| Formula | Space group | System | Theory | Remark | ²⁷Al Fermi contact coupling A_iso [MHz] | ²⁷Al dipolar hyperfine coupling b (A∥ = a_iso + 2b) [MHz] |
|---|---|---|---|---|---|---|
| wurtzite AlN | P63mc | Ni on Al's site, charge -2, spin 1/2, about Cs symmetry, nucleus: Al with 4 N at 1.82 to 1.91 Å, 3.17 Å from the atom with the most spin | PBEsol on HSE06 geometries | the isotropic part lacks core polarization | 4.12 | 0.65 |